Simulation summary

With PBEsol, we obtain for YAlN2 (space group P3m1) (-1% biaxial strain in the (10-10) plane) a lowest optical phonon at the zone centre (negative if imaginary) of 171.0 cm⁻¹, a mean lattice thermal conductivity at 300 K of 22.50 W/(m K), a lattice thermal conductivity across the c axis at 300 K of 24.17 W/(m K), a lattice thermal conductivity along the c axis at 300 K of 19.14 W/(m K) and a mean lattice thermal conductivity at 300 K with a single isotope of each element of 22.50 W/(m K). Calculations on YSbV<sub>2</sub>O<sub>8</sub> (space group I-4m2) with vdW-DF3-opt2 yield a lowest optical phonon at the zone centre (negative if imaginary) of -34.09 cm⁻¹. Calculations on barium tantalum oxide (BaTa<sub>2</sub>O<sub>6</sub>) (space group P-31m) with HSE06 yield a lowest optical phonon at the zone centre (negative if imaginary) of 34.04 cm⁻¹. Calculations on chalcopyrite CuGaS<sub>2</sub> (space group I-42d) (uniaxially strained by -2% along [110]) with HSE06 yield a lowest optical phonon at the zone centre (negative if imaginary) of 80.27 cm⁻¹. Calculations on Hf3Cu2 (space group I4/mmm) (at 4 GPa) with r²SCAN yield a lowest optical phonon at the zone centre (negative if imaginary) of 87.31 cm⁻¹. With Stillinger-Weber (force field), we obtain for Cd4SSeTe2 (space group R3m) a lowest optical phonon at the zone centre (negative if imaginary) of 41.76 cm⁻¹. Calculations on Cs<sub>2</sub>MoOBr<sub>5</sub> (space group I4mm) (-3% (001) biaxial strain) with HSE06 yield a lowest optical phonon at the zone centre (negative if imaginary) of 15.18 cm⁻¹. Calculations on IrPtAl<sub>2</sub> intermetallic (space group Pmmm) with PBEsol yield a lowest optical phonon at the zone centre (negative if imaginary) of 82.55 cm⁻¹. Calculations on In<sub>3</sub>Ga<sub>3</sub>N<sub>4</sub>As<sub>2</sub> (space group P3m1) with PET-MAD-S 1.6+D3(BJ) (machine-learned potential) yield a lowest optical phonon at the zone centre (negative if imaginary) of 26.91 cm⁻¹. With PBEsol, we obtain for Zr<sub>2</sub>V<sub>2</sub>W<sub>3</sub> intermetallic (space group R-3m) a lowest optical phonon at the zone centre (negative if imaginary) of 114.1 cm⁻¹, a resistivity from phonons at 300 K (in the basal plane) of 38.54 μΩ cm, a resistivity from phonons at 300 K (along c) of 35.09 μΩ cm, an electron-phonon coupling constant λ of 0.786 and an electrons' mean free path at 300 K of 2.560 nm. With PBEsol, we obtain for barium indium tin hydride (BaInSnH) (space group P3m1) a lowest optical phonon at the zone centre (negative if imaginary) of 87.91 cm⁻¹. With PBEsol, we obtain for Y2NiSi (space group Amm2) a lowest optical phonon at the zone centre (negative if imaginary) of 122.3 cm⁻¹. With MACE-MPA-0 (machine-learned potential), we obtain for InAl4Sb5 (space group I-4m2) a lowest optical phonon at the zone centre (negative if imaginary) of 43.00 cm⁻¹. With r²SCAN, we obtain for potassium lutetium niobium oxide (KLu<sub>2</sub>NbO<sub>6</sub>) (space group C2/m) a lowest optical phonon at the zone centre (negative if imaginary) of 54.57 cm⁻¹, a mean electronic relative permittivity of 3.924 and a long-wavelength refractive index (mean over directions) of 1.981. Calculations on Sr2GaNbO6 (space group I4/m) with HSE06 yield a lowest optical phonon at the zone centre (negative if imaginary) of 13.56 cm⁻¹. Calculations on Sc<sub>4</sub>In<sub>2</sub>CN (space group P-3m1) with PET-MAD-S 1.6 (machine-learned potential) yield a lowest optical phonon at the zone centre (negative if imaginary) of 60.62 cm⁻¹.